Crystal, Space group, Theory, Calculated min. direct gap [eV], ρ [g/cm3], E_hull (compound itself excluded from the hull) [meV/atom]
Ga2 P1 Sb1, I-42d, HSE06+D3, 1.75, 5.21, 33